Calculated properties

| Formula | Theory | Remark | Schottky barrier to the valence band [eV] |
|---|---|---|---|
| crystalline NbZrN2 on a ZrO2 substrate, with 2 interfacial O atoms per nm² | r²SCAN with HSE06 band edges | a learned potential made the glass; doubtful | 3.783 |